Formula; Space group; Case; Functional; Remark; Result
bare Ru(0001); -; "surface Ru atom (bonded to 9 Ru, and to Cl and Si of the adsorbate; level with the adsorbate-free surface's top heavy atom) beside reacted SiCl4 (split into Cl3Si (on Ru) and Cl (on Ru)), coverage 0.99 per nm²"; r²SCAN on r²SCAN+rVV10 geometries; other products may be lower; "atoms-in-molecules (AIM) charge on Ru in the ground state 0.07 e; Bader atomic charge q(Ru) in the core-hole final state, hole charge counted -0.21 e"
RuAl; Pm-3m; Ru on Al's site at the antiphase boundary on (112), with a shift of 1/2[11-1], after sliding sideways from the ideal structure; r²SCAN; -; "Bader charge of Ru at the site nearest the fault plane -0.88 e; nearest-neighbour distance of Ru at the site closest to the fault plane 2.552 Å; ruthenium Bader net charge away from the fault (bulk-like site) 0.07 e; shortest interatomic distance to Ru at a site far from the fault 2.589 Å; defect relaxation volume away from the fault, in the bulk-like region 2.4 Å^3"